We ran DFT-LDA on calcium-doped ZrO2, monoclinic P21/c polymorph, 3.12% cation-site substitution, 1.56% of O sites vacant as compensation (εxx = εyy = +2% referred to the polar phase's (001) plane, this phase's own lowest-energy orientation, one SQS realization, Zr31CaO63) (remark: not checked against measurements) and found that its film energy relative to the polar orthorhombic phase (Pca2_1) film is -65.1 meV per formula unit.
We ran rev-vdW-DF2//r²SCAN+rVV10 on the reaction BCl3(g) + H* → BCl2* + HCl(g) (exchange with a surface group; the two bonds swap partners) at a surface Ge atom next to Si on hydrogen-covered silicon (001) 2×1 surface (2.36 nm² surface cell) (remark: not checked against measurements) and found that its activation energy from the adsorbed state is 1.29 eV, its transition state energy with respect to the isolated reactants is 1.04 eV, its activation energy of the reverse reaction starting from the adsorbed products is 0.72 eV and its energetic span δE, max(Ej − Ei) with state j after state i, desorption included is 1.29 eV.